Simulation summary

[MS0] AgPd5AlGa intermetallic (No. 107), lattice parameters set to MgPd5AlGa values: electronic density of states near the Fermi level (within about 0.2 eV) = 0.368 states/eV per atom
[BEEF-vdW] MoSTe (No. 156): electronic density of states near the Fermi level (within about 0.2 eV) = 0.356 states/eV per atom
[WC] Au5Zn4Pb intermetallic (No. 123): electronic density of states near the Fermi level (within about 0.2 eV) = 0.277 states/eV per atom
[r2SCAN meta-GGA] ZrNb intermetallic (No. 25), lattice parameters set to TaNb values: electronic density of states near the Fermi level (within about 0.2 eV) = 1.501 states/eV per atom
[r2SCAN meta-GGA] Mn2CoPt2Pd3 intermetallic (No. 38), lattice parameters set to Mn2CoPt2Ni3 values: electronic density of states near the Fermi level (within about 0.2 eV) = 0.466 states/eV per atom, near-EF spin polarization = -12.29 %, highest spin magnetic moment among all atomic sites = 3.831 μB
[DFT-LDA] HfFe5 (F-43m), -1% biaxial strain in the (001) plane: electronic density of states near the Fermi level (within about 0.2 eV) = 1.217 states/eV per atom, near-EF spin polarization = -31.93 %, highest spin magnetic moment among all atomic sites = 2.669 μB, magnetocrystalline anisotropy per atom (positive favours an easy axis over an easy plane) = 0.008 meV atom⁻¹, magneto-crystalline anisotropy energy (MAE) per volume (positive values favour an easy axis) = 0.113 MJ/m³, orbital contribution to the magnetic moment of the most magnetic element = 0.069 μB
[DFT (PBEsol)] TiSiP (No. 129): electronic density of states near the Fermi level (within about 0.2 eV) = 0.353 states/eV per atom, G_Hill = 97.73 GPa, aggregate Young's modulus Y (VRH) = 240.8 GPa, c11 = 294.9 GPa, c12 = 92.20 GPa, c13 = 67.83 GPa
[HISS] Nb5Mo4 intermetallic (No. 164): electronic density of states near the Fermi level (within about 0.2 eV) = 0.579 states/eV per atom
[TM] gamma-MoC (P-6m2), +5.4% shear strain between [0001] and [11-20]: electronic density of states near the Fermi level (within about 0.2 eV) = 0.217 states/eV per atom, average vF = 5.510 10⁵ m/s, energy difference ΔE with respect to the unstrained lattice = 25.52 meV atom⁻¹, shear stress τ = 14.59 GPa
[r2SCAN meta-GGA] MnFe2Ga intermetallic (No. 123): electronic density of states near the Fermi level (within about 0.2 eV) = 0.558 states/eV per atom, average vF = 2.649 10⁵ m/s, near-EF spin polarization = -66.79 %, highest spin magnetic moment among all atomic sites = 3.220 μB
[SCAN] Co2WAl3 intermetallic (No. 115): electronic density of states near the Fermi level (within about 0.2 eV) = 0.897 states/eV per atom
[DFT-LDA] titanium sulfide TiS (No. 187): electronic density of states near the Fermi level (within about 0.2 eV) = 0.194 states/eV per atom, average vF = 2.243 10⁵ m/s
[WC] Co3PtCu3 intermetallic (No. 160): electronic density of states near the Fermi level (within about 0.2 eV) = 0.981 states/eV per atom, near-EF spin polarization = -67.12 %, highest spin magnetic moment among all atomic sites = 1.690 μB
[DFT (PBEsol)] PtGe3Ni2Si3 (Amm2), at 8 GPa (remark: doubtful): electronic density of states near the Fermi level (within about 0.2 eV) = 0.369 states/eV per atom
[DFT (PBEsol)] Co6CuAg (Pmm2), at 2.5 GPa: electronic density of states near the Fermi level (within about 0.2 eV) = 0.989 states/eV per atom, near-EF spin polarization = -68.98 %, highest spin magnetic moment among all atomic sites = 1.765 μB
[HSE06 hybrid DFT] MoIrCo intermetallic (No. 11): electronic density of states near the Fermi level (within about 0.2 eV) = 0.474 states/eV per atom